pristine (001) facet of C54-type TiSi2, surface Ti atom (bonded to 8 Si, and to O of the adsorbate; level with the adsorbate-free surface's top heavy atom) beside intact adsorbed EtOH, surface coverage 0.64 nm⁻² by RPBE ΔSCF on r2SCAN+rVV10 geometries (remark: its lab check passed, but had no case like this; the thin slab distorts; the surface is metastable, as it has a lower form; its calibration, in a metal, may not carry over) → Ti 2p3/2 core-level binding energy (CLBE, Fermi-level reference, aligned to one measured peak) 454.05 eV
TiN(111), with a full layer of O in the places of the next N, and H on one O in three, surface Ti atom (bonded to 3 O, and to 3 O of the adsorbate; 0.9 Å above the adsorbate-free surface's top heavy atom) beside intact adsorbed O3, coverage 1.08 per nm² by RPBE ΔSCF on r2SCAN+rVV10 geometries (remark: its lab check passed, but had no case like this; an idealized termination; its calibration, in a metal, may not carry over; at best metastable, as a reacted form is lower; a bond of the surface opens) → Ti 2p3/2 core-level binding energy (CLBE, Fermi-level reference, aligned to one measured peak) 456.05 eV
sandwich of non-crystalline HfO2 between TiN(001) slabs (oxygen content raised by 5.2 atoms per nm²), Ti atom (bonded to 2 O at 1.85 to 2.20 Å and 4 N at 2.07 to 2.15 Å; bonded to the added O; in the electrode's outer plane) at O on N's site (in the electrode's outer plane) in a stack by r2SCAN ΔSCF (remark: atoms' shifts narrowly missed their lab check; one small model of the interface; the stack has a lower, rebuilt form) → Ti 2p3/2 core-electron binding energy (CEBE) from the Fermi level, with one-line calibration to experiment 455.73 eV, Ti 2p binding energy shift with respect to the average peak position within the electrode without the defect 0.67 eV